DFT results

Within HSE06 ΔSCF on r²SCAN+rVV10 geometries, a Hf atom (in C2H7HfO3; bonded to 3 O, and to 2 O of the surface) of the adsorbed product of the step O-Hf(OMe)3* + H2O → O-Hf(OH)(OMe)2* + MeOH (earlier: Hf(OMe)4 monomer binds at O-H and loses OMe as MeOH) on hydroxylated m-HfO$_{2}$($\bar{1}$11) with terminal and bridging OH coverages of 2.3 and 2.3 nm⁻² (adsorbed at a surface density of 0.76 × 10¹⁴ per cm²) (remark: its lab check passed, but had no case like this; the product may have lower forms; less sure for a transition metal in a compound) is found to have an E$_{B}$(Hf 4f7/2) − E$_{B}$(substrate Hf 4f7/2) of 0.16 eV.